Calculated properties

GGA-PBE gives CdCrF6 (R-3) a density ρ of 3.89 g/cc, an E_hull (compound itself excluded from the hull) of -42 meV per atom and a cohesive energy of the solid of 3.85 eV atom⁻¹.
r2SCAN meta-GGA gives EuPt2Al2 (P4/nmm) a density ρ of 10.34 g/cc, an E_hull (compound itself excluded from the hull) of 19 meV per atom, a cohesive energy of the solid of 5.26 eV atom⁻¹ and a density of states at the Fermi level of 0.66 per eV per atom.
r²SCAN+rVV10 gives BaHgO2 (R-3m) a density ρ of 6.56 g/cc, an E_hull (compound itself excluded from the hull) of -130 meV per atom and a cohesive energy of the solid of 3.94 eV atom⁻¹.
r²SCAN+rVV10 gives PO2Br (Pc) a density ρ of 3.18 g/cc, an E_hull (compound itself excluded from the hull) of 53 meV per atom and a cohesive energy of the solid of 4.25 eV atom⁻¹.
r²SCAN+rVV10 predicts that CrSbPo (Pca21) has a density ρ of 8.22 g/cc, an E_hull (compound itself excluded from the hull) of 23 meV per atom and a cohesive energy of the solid of 3.11 eV atom⁻¹.
r²SCAN+rVV10 predicts that Ag2SnTe2 (P63/mmc) has a density ρ of 7.16 g/cc and a cohesive energy of the solid of 3.09 eV atom⁻¹.
GGA-PBE predicts that C14 YOs2 (P63/mmc) has a density ρ of 14.35 g/cc, an E_hull (compound itself excluded from the hull) of -183 meV per atom, a cohesive energy of the solid of 7.30 eV atom⁻¹ and a density of states at the Fermi level of 1.10 per eV per atom.
GGA-PBE gives V2Rh4GeAs (P4/mmm) a density ρ of 9.80 g/cc, a cohesive energy of the solid of 5.46 eV atom⁻¹ and a density of states at the Fermi level of 0.81 per eV per atom.
r2SCAN meta-GGA predicts that Chevrel phase LiMo6Se8 (R-3) has a density ρ of 6.44 g/cc, an E_hull (compound itself excluded from the hull) of 19 meV per atom, a cohesive energy of the solid of 4.40 eV atom⁻¹ and a density of states at the Fermi level of 0.59 per eV per atom.
r2SCAN meta-GGA gives Li2AuSb (F-43m) a density ρ of 7.85 g/cc, an E_hull (compound itself excluded from the hull) of 6 meV per atom, a cohesive energy of the solid of 2.86 eV atom⁻¹ and a density of states at the Fermi level of 0.05 per eV per atom.
r2SCAN meta-GGA predicts that SrRh2Cu3 (P6/mmm) has a density ρ of 8.26 g/cc, a cohesive energy of the solid of 4.21 eV atom⁻¹ and a density of states at the Fermi level of 0.634 per eV per atom.
r2SCAN meta-GGA gives KZr3Te6 (R-3) a density ρ of 4.75 g/cc, an E_hull (compound itself excluded from the hull) of -12 meV per atom, a cohesive energy of the solid of 4.31 eV atom⁻¹ and a density of states at the Fermi level of 0.40 per eV per atom.
r2SCAN meta-GGA predicts that NbMo2Si6 (I4/mmm) (no spin) has a density ρ of 6.08 g/cc, a cohesive energy of the solid of 5.53 eV atom⁻¹ and a density of states at the Fermi level of 0.195 per eV per atom.
r²SCAN+rVV10 gives BaScS2Cl (Pnma) a density ρ of 3.86 g/cc, an E_hull (compound itself excluded from the hull) of 66 meV per atom and a cohesive energy of the solid of 5.27 eV atom⁻¹.
r2SCAN meta-GGA gives CsPaF6 (R-3) a density ρ of 5.13 g/cc, an E_hull (compound itself excluded from the hull) of -3 meV per atom and a cohesive energy of the solid of 5.41 eV atom⁻¹.
In experiments on CsCl (Pm-3m), the density is 3.97 g/cm³ (cubic) and the cohesive energy is 649 kJ/mol (enthalpy of atomization). r2SCAN meta-GGA gives α-CsCl (Pm-3m) a density ρ of 3.94 g/cc, an E_hull (compound itself excluded from the hull) of -324 meV per atom and a cohesive energy of the solid of 3.24 eV atom⁻¹.
r2SCAN meta-GGA predicts that ZrNb2B2 (P4/mbm) has a density ρ of 7.43 g/cc, an E_hull (compound itself excluded from the hull) of 118 meV per atom, a cohesive energy of the solid of 6.76 eV atom⁻¹ and a density of states at the Fermi level of 0.51 per eV per atom.
GGA-PBE gives SrSeO3 (P21/m) a density ρ of 4.44 g/cc, an E_hull (compound itself excluded from the hull) of -100 meV per atom and a cohesive energy of the solid of 4.61 eV atom⁻¹.
r2SCAN meta-GGA predicts that RbFeAlF7 (P4mm) has a density ρ of 3.52 g/cc, an E_hull (compound itself excluded from the hull) of 29 meV per atom and a cohesive energy of the solid of 4.73 eV atom⁻¹.
r²SCAN+U predicts that CrSbO4 (P21/c) has a density ρ of 6.06 g/cc.
GGA-PBE predicts that HoRh (Pm-3m) has a density ρ of 11.23 g/cc, an E_hull (compound itself excluded from the hull) of -88 meV per atom and a density of states at the Fermi level of 0.46 per eV per atom.
r2SCAN meta-GGA predicts that Cs2MgAs2 (P3121) has a density ρ of 3.87 g/cc, an E_hull (compound itself excluded from the hull) of 232 meV per atom and a cohesive energy of the solid of 2.27 eV atom⁻¹.
r2SCAN meta-GGA predicts that DyPt4Pb (F-43m) has a density ρ of 17.08 g/cc, an E_hull (compound itself excluded from the hull) of 77 meV per atom and a density of states at the Fermi level of 0.64 per eV per atom.
r2SCAN meta-GGA gives AgMn2GaS4 (Pmn21) a density ρ of 4.01 g/cc, an E_hull (compound itself excluded from the hull) of -1 meV per atom and a cohesive energy of the solid of 3.88 eV atom⁻¹.